When a Rh_Ge center in rutile GeO2 (P42/mnm) (charge 0, spin 1/2, about D2h symmetry, nucleus: Ge with 6 O at 1.86 to 1.92 Å, 2.9 Å from the atom with the most spin, mean of 2 alike) is calculated with DD-PBE0 on HSE06 geometries, the quadrupole coupling eQVzz/h of ⁷³Ge is -22.2 MHz and the net spin on the atom (in its Voronoi cell) is -0.001 electrons.